Computed values

DFT (r2SCAN) predicts that Pb4SSeTe2 in #12 has a computed band gap of 0.89 eV.
BEEF-vdW gives TiCo in #221 (ε_biax = +2% in the (110) plane) a density of states within about 0.2 eV of the Fermi level of 0.933 states/eV per atom, a mean Fermi velocity of 3.319 10⁵ m/s, a spin polarisation near the Fermi level of 50.38 %, a largest spin moment on one atom of 1.021 μB, an energy relative to the unstrained cell of 7.313 meV/atom and a mean in-plane stress, positive in tension of 4.793 GPa.
DFT (r2SCAN) predicts that Sc5GeS4 in #87 has a volume of 18.5 Å³ per atom.
r²SCAN+rVV10 predicts that Fe2Co2Pd4As3P in #42 (applied [010]–[001] shear of +1.2%) has a density of states within about 0.4 eV of the Fermi level of 0.742 states/eV per atom, an energy relative to the unstrained cell of 0.166 meV/atom and a shear stress of 0.340 GPa.
DFT (PBEsol) predicts that BaNbAs2 in #166 has a lowest optical phonon at the zone centre (negative if imaginary) of 88.12 cm⁻¹.
LDA (VWN) gives nickel diselenide (NiSe2) in #205 a density of states within about 0.4 eV of the Fermi level of 0.635 states/eV per atom.
TASK gives Sc2FeCo3 in #166 a density of states within about 0.2 eV of the Fermi level of 0.644 states/eV per atom, a spin polarisation near the Fermi level of -59.67 % and a largest spin moment on one atom of 2.637 μB.
DFT (PBEsol) predicts that CaPdNiGa2 in #119 (at 2.5 GPa) has a volume of 16.8 Å³ per atom.
MACE-MPA-0+D3(BJ) (machine-learned potential) gives Pb4Zn2N2AsP in #6 (remark: doubtful: it relaxed to a cell whose proportions differ from the given one's by over 8%) a bulk modulus of 29 GPa.
PET-OMat-S (machine-learned potential) predicts that Cu4Ni2SiGeO10 in #8 (+1.5% [001] uniaxial strain) has an energy relative to the unstrained cell of 1.520 meV/atom and a uniaxial stress, positive in tension of 2.706 GPa.
rVV10 predicts that carbon disulfide (CS2) in #136 (remark: doubtful) has a hole mass (harmonic mean over directions) of 1.076 m_e.
DFT-LDA predicts that Ga6AsP5 in #21 (+1.6% [010] uniaxial strain) has a computed smallest direct gap of 1.317 eV.